{"formula": "In2Ga2Se2STe", "sg": "Cm", "xc": "LDA", "G_Hill [GPa]": 17.12, "polycrystalline Young's modulus (Hill) [GPa]": 43.26, "ω_max(Γ) of the simulation cell [cm^-1]": 299.6, "VRH Poisson's ratio": 0.264}
{"formula": "SrYPtGa", "sg": "Amm2", "xc": "PBEsol", "resistivity ρ at 300 K [μΩ cm]": 69}
{"formula": "CdHg3ZnSe5", "sg": "R3m", "xc": "PBEsol", "remark": "without LO-TO splitting", "highest Γ-point phonon frequency [cm^-1]": 215}
{"formula": "InAsO4 (indium(III) arsenate)", "sg": "Cmmm", "xc": "PET-OMAD-S (machine-learned potential)", "frequency of the lowest Γ-point optical mode (negative values denote imaginary frequencies) [cm^-1]": 18.27}